monoclinic Bi₆CoO₈(SO₄)₂ [C2] | r²SCAN+U | energy above hull: 0.0 meV/atom | density: 7.48 g/cm³ | formation energy with spin-orbit coupling: -1.425 eV/atom